* aluminum in place of silicon on the film side of the interface between amorphous Ti₀.₅₀(Si,Ge)0.50 and the underlying Si₀.₅Ge₀.₅ (site 11, surrounded by 7 Ti and 2 Si, sample 7): HSE06+SOC segregation energy with respect to a bulk site -0.35 eV, electron barrier height shift 0.057 eV
* sample 1 of the contact of amorphous Hf₀.₅₀Si₀.₅₀ on silicon with Si replaced by B at plane 3, site 2 (4 Si neighbours): HSE06+SOC segregation energy with respect to a bulk site -0.83 eV, electron barrier height shift 0.685 eV
* oxygen on a monolayer of Al on Mg on Al(111): the mean of r²SCAN and BEEF-vdW (remark: a layer is far from its own lattice) adsorption energy of oxygen at a coverage of 1/4 ML -4.35 eV, energy change ΔE for reversing the order of the top two layers beneath an oxygen adlayer 0.049 eV per atom
* a Σ3(111) grain boundary in Mo: LDA (SIESTA, unrelaxed, basis: single-ζ polarised, mesh ang: 24, reach ang: 9, transmission mesh ang: 90) specific GB resistivity γ 0.728 fΩ m²
* insertion reaction of SiH₂ with the Cl₂HSi-Cl bond: CCSD(T) (Psi4, basis: cc-pV(T+d)Z) product energy relative to separated reactants -203.36 kJ mol⁻¹
* O on Al/Ag/Al(111) (ε = +2%): the mean of r²SCAN and BEEF-vdW adsorption energy of oxygen at a coverage of 1/4 ML -4.48 eV, E_ads(O) from 1/4 to 1/2 ML -4.87 eV, adsorption energy of oxygen on increasing the coverage from 1/2 to 1 ML -5.50 eV, ΔΦ at 1/4 ML -0.15 eV, ν⊥(O) at 1/4 ML 382 cm⁻¹, energy change ΔE for reversing the order of the top two layers beneath an oxygen adlayer 2.1 eV per atom
* Si migration along the O–Si⁴⁺–NH path (NH substituting for O) at the Si(001)/SiO₂ interface (model A, around site 19, Si–O–Si angles of 144° and 155°): r²SCAN (CP2K, relaxed, force limit: 0.025) energy change ΔE of the diffusion jump 0.770 eV
* palladium (111) surface with adsorbed O from an O₂ exposure of 1 × 10⁻⁶ Torr·s at 700 K: PET-MAD (a learned potential) E_ads of the last O atoms -2.23 eV, average oxygen chemisorption energy -2.21 eV
* H migration along the Si⁰-Si³⁺-O path at the Si(110)/SiO₂ interface (model H, entry 52, Si-Si bond length 2.31 Å, Si-O-Si angle 146°) in the +1 charge state under +1.0% strain: r²SCAN (VASP, on a learned potential's structure, repeats: 2x2x1) energy change ΔE of the diffusion jump -0.02 eV
* P substituting for Si on the film side of the interface between Si and amorphous Y₀.₃₃Si₀.₆₇ (sample 4, site 3, coordinated by 3 Y and 3 Si): a tunnelling model on HSE06+SOC log₁₀ of contact resistivity ρc in Ω-cm² -8.43
* iridium (111) surface with adsorbed O from an O₂ exposure of 50 × 10⁻⁶ Torr·s at 280 K: kinetic Monte Carlo on BEEF-vdW (VASP, hop ceiling: 3) O adatom coverage 0.53 ML
* O-covered Zr–Nb–Zr(0001) surface: the mean of r²SCAN and BEEF-vdW (remark: may be unconverged) ΔΦ at 1/4 ML -0.04 eV
* Sb hop via Si³⁺-O-Si⁴⁺ at the Si(110)–SiO₂ interface (model A, crossing site 19, ∠Si-O-Si = 143°, ε = -1.2%): r²SCAN (VASP, relaxed, arrangements: 3, test path: True) migration barrier Em 0.21 eV
* reaction between HF, H₂O and F₃Si–OSiF₃: CCSD(T) at the basis limit barrier height 0.178 eV, reaction energy -0.150 eV
* O₂ on a clean Rh monolayer on Pt(111): the mean of r²SCAN and BEEF-vdW ΔE‡(O₂ dissociation) 0.00 eV, O₂ dissociative adsorption energy E_ads -4.70 eV, surface work function φ prior to O₂ adsorption 5.24 eV
* phosphorus replacing silicon at site 1 (surrounded by 1 Ge and 3 Si) in atomic layer 3 of sample 3 of an amorphous Ti₀.₃₃(Si,Ge)0.67 contact on Si₀.₅Ge₀.₅: DFT-r2SCAN V_doped − V_undoped -3.08 Å^3, remaining energy difference once the dopant is removed 0.00088 eV, magnitude of the irreversible volume change left after dopant removal 0.13 Å^3
* tantalum (110) surface with adsorbed O from an O₂ exposure of 100 × 10⁻⁶ Torr·s at 400 K: kinetic Monte Carlo on the mean of r²SCAN and BEEF-vdW (remark: a saddle wasn't confirmed) O adatom coverage 1 ML
* C_i in the a-Ti₀.₅₀Si₀.₅₀ layer of a contact to Si (site 3, coordination 1 Ti + 3 Si, sample 1): HSE06+SOC segregation energy with respect to a bulk site -0.13 eV, electron barrier height shift -0.005 eV
* Ru (213̄0) grain boundary with O at interstitial site 1: LDA (VASP, on a learned potential's structure, mesh ang: 32) E_seg per defect -2.42 eV
* sample 4 of the contact of amorphous Ti₀.₃₃Si₀.₆₇ on silicon with Si replaced by B at plane 5, site 4 (4 Si neighbours): HSE06+SOC segregation energy with respect to a bulk site -0.18 eV, electron barrier height shift 1.293 eV
* Cu diffusion via the O-Si⁴⁺-O path in a-SiO₂ with net charge +1 (model B, site 70, Si-O-Si bond angles of 132° and 141°): HSE06 (VASP, on relaxed structures, arrangements: 3, force limit: 0.04, mesh: 1, relaxer: hse06, test path: True) migration barrier Em 3.03 eV
* oxygen on a monolayer of Co on Co on Cu(111): HSE06 (VASP) adsorption energy of oxygen at a coverage of 1/4 ML -2.79 eV, ΔΦ at 1/4 ML 0.98 eV
* oxygen on a monolayer of Pt on Ru(0001), after 3 L of O2 at 350 K: kinetic Monte Carlo on the mean of r²SCAN and BEEF-vdW O adatom coverage 0.00 ML
* Se hopping along O-Si⁴⁺-O at a Si(001)/SiO2 interface, model B (around 21: Si-O-Si 150° and 141°): DFT-HSE06 formation energy E_f relative to the atom in bulk crystalline Si 2.20 eV, energy change ΔE of the diffusion jump -0.990 eV, migration barrier Em 0.42 eV